Compound; Space group; expt.; Theory; Result
Li16Sr6AgSi6; Fm-3m, no. 225; -; DFT-r2SCAN; "theoretical density 2.49 g/cm3; E_compound − E_competing phases -2 meV/atom; energy of cohesion 2.62 eV per atom; total DOS at the Fermi energy 0.11 per eV per atom"
LuHSe; P6_3/mmc, no. 194; -; DFT-r2SCAN; "theoretical density 9.00 g/cm3; E_compound − E_competing phases 38 meV/atom; energy of cohesion 4.57 eV per atom"
LaYIr2P2; Imm2, no. 44; -; DFT-r2SCAN; "theoretical density 9.45 g/cm3; E_compound − E_competing phases 38 meV/atom; total DOS at the Fermi energy 0.53 per eV per atom"
KCu2Se2; I4/mmm, no. 139; -; DFT-PBEsol; "theoretical density 5.21 g/cm3; total DOS at the Fermi energy 0.50 per eV per atom"
Li2SnAs2; Cmc2_1, no. 36; -; DFT-r2SCAN; "theoretical density 4.46 g/cm3; E_compound − E_competing phases 39 meV/atom; energy of cohesion 2.90 eV per atom"
CaMg2P2; P-3m1, no. 164; -; DFT-r2SCAN; "theoretical density 2.32 g/cm3; E_compound − E_competing phases -109 meV/atom; energy of cohesion 3.60 eV per atom"
LiInSiSe4; P222_1, no. 17; -; r2SCAN+rVV10; "theoretical density 4.26 g/cm3; E_compound − E_competing phases 96 meV/atom; energy of cohesion 3.56 eV per atom"
Os2PtBe; P4mm; -; DFT-r2SCAN; "theoretical density 19.02 g/cm3; E_compound − E_competing phases 202 meV/atom; energy of cohesion 6.61 eV per atom; total DOS at the Fermi energy 0.47 per eV per atom"
Li2Zr(CN2)3; R-3c, no. 167; -; r2SCAN+D4; "theoretical density 2.73 g/cm3; E_compound − E_competing phases -3 meV/atom"
LaIn2; P6/mmm, no. 191; -; DFT-r2SCAN; "theoretical density 7.21 g/cm3; E_compound − E_competing phases 17 meV/atom; total DOS at the Fermi energy 0.55 per eV per atom"
Ti2TaSi; I-4, no. 82; -; DFT-r2SCAN; "theoretical density 7.76 g/cm3; E_compound − E_competing phases -10 meV/atom; energy of cohesion 6.05 eV per atom; total DOS at the Fermi energy 0.46 per eV per atom"
W2Se3S; P-6m2, no. 187; -; optB86b-vdW; theoretical density 8.46 g/cm3
LiSnSb2; R-3m; -; DFT-r2SCAN; "theoretical density 6.07 g/cm3; energy of cohesion 2.55 eV per atom; total DOS at the Fermi energy 0.458 per eV per atom"
ZrAlSi; Cmcm, no. 63; -; DFT-r2SCAN; "theoretical density 4.79 g/cm3; E_compound − E_competing phases 56 meV/atom; energy of cohesion 5.26 eV per atom; total DOS at the Fermi energy 0.46 per eV per atom"
La2ScMg; Fm-3m, no. 225; -; DFT-PBEsol; "theoretical density 4.90 g/cm3; total DOS at the Fermi energy 1.16 per eV per atom"
Nb2Sn; I4/mmm; -; DFT-r2SCAN; "theoretical density 8.81 g/cm3; E_compound − E_competing phases 16 meV/atom; energy of cohesion 5.57 eV per atom; total DOS at the Fermi energy 0.42 per eV per atom"
Ba3N; P63/mcm; -; DFT (LDA); "theoretical density 4.39 g/cm3; total DOS at the Fermi energy 0.75 per eV per atom"
CrOBr2; C2/m, no. 12; -; r2SCAN+rVV10; "theoretical density 4.69 g/cm3; E_compound − E_competing phases 150 meV/atom; energy of cohesion 3.64 eV per atom"
Rb2WO4; Fd-3m, no. 227; -; DFT-r2SCAN; "theoretical density 5.04 g/cm3; E_compound − E_competing phases 55 meV/atom; energy of cohesion 5.28 eV per atom"
K2AlF5; P4/mmm; K2AlF5 (K2AlF5-3, orthorhombic Pbcn): density 2.97 g/cm³ (single crystal, 293 K, X-ray density, single-crystal X-ray diffraction); r2SCAN+rVV10; "theoretical density 2.66 g/cm3; E_compound − E_competing phases 22 meV/atom; energy of cohesion 4.81 eV per atom"
NbBeH; Cmcm; -; DFT-r2SCAN; "theoretical density 6.12 g/cm3; E_compound − E_competing phases -94 meV/atom; energy of cohesion 4.55 eV per atom; total DOS at the Fermi energy 0.13 per eV per atom"
CsCo2P2; I4/mmm, no. 139; -; DFT-r2SCAN; "theoretical density 5.24 g/cm3; energy of cohesion 3.95 eV per atom; total DOS at the Fermi energy 0.376 per eV per atom"
Ca3Sc2Si3O12; Ia-3d, no. 230; -; DFT-r2SCAN; "theoretical density 3.52 g/cm3; E_compound − E_competing phases -41 meV/atom; energy of cohesion 6.58 eV per atom"
AcRu2In2B; P4/mmm, no. 123; -; DFT-r2SCAN; "theoretical density 9.54 g/cm3; E_compound − E_competing phases 37 meV/atom; energy of cohesion 4.94 eV per atom; total DOS at the Fermi energy 0.26 per eV per atom"
La2NIBr2; Ima2, no. 46; -; DFT-r2SCAN; "theoretical density 5.46 g/cm3; E_compound − E_competing phases 22 meV/atom; energy of cohesion 4.85 eV per atom"
HfPtSi; F-43m; -; DFT-r2SCAN; "theoretical density 11.92 g/cm3; E_compound − E_competing phases 54 meV/atom; energy of cohesion 6.68 eV per atom"
Mg6Ta2SiC; P3m1, no. 156; -; DFT-r2SCAN; "theoretical density 4.84 g/cm3; E_compound − E_competing phases 140 meV/atom; energy of cohesion 3.98 eV per atom; total DOS at the Fermi energy 0.37 per eV per atom"
CaZnSn2P4; I-4, no. 82; -; DFT-r2SCAN; "theoretical density 3.76 g/cm3; E_compound − E_competing phases 144 meV/atom; energy of cohesion 3.31 eV per atom"
SrMgIn; Pnma, no. 62; -; DFT-r2SCAN; "theoretical density 4.11 g/cm3; E_compound − E_competing phases 9 meV/atom; energy of cohesion 2.39 eV per atom; total DOS at the Fermi energy 0.70 per eV per atom"
211 MAX phase Nb2AlC; -; density 6.34 g/cm³ (polycrystal); DFT-r2SCAN; "theoretical density 6.41 g/cm3; E_compound − E_competing phases 1 meV/atom; energy of cohesion 6.61 eV per atom; total DOS at the Fermi energy 0.39 per eV per atom"
ReO2; C2/c; ReO2 (phase not stated): density 11.4 g/cm³ (298 K); DFT-r2SCAN; "theoretical density 11.00 g/cm3; E_compound − E_competing phases 200 meV/atom; energy of cohesion 5.85 eV per atom"
K3Na3As2; P21/m; -; r2SCAN+rVV10; "theoretical density 2.33 g/cm3; E_compound − E_competing phases 12 meV/atom; energy of cohesion 2.05 eV per atom"